Calculated properties

r2SCAN gives MgHf2Cu2 (P4/mbm, no. 127) an electric field gradient (EFG) V_zz at magnesium nuclei of 1.23 ×10²¹ V/m², a (V_xx − V_yy)/V_zz at the Mg site of 0.00, a Mg NQCC (absolute value) of 5.91 MHz, a position of the highest-frequency peak in the magnesium NQR spectrum of 1.77 MHz, an electric field gradient (EFG) V_zz at hafnium nuclei of 16.5 ×10²¹ V/m² and a (V_xx − V_yy)/V_zz at the Hf site of 0.32.

r2SCAN+rVV10 predicts that La2IrTe (R3m, no. 160) has an electric field gradient (EFG) V_zz at tellurium nuclei of 9.55 ×10²¹ V/m² and a (V_xx − V_yy)/V_zz at the Te site of 0.00.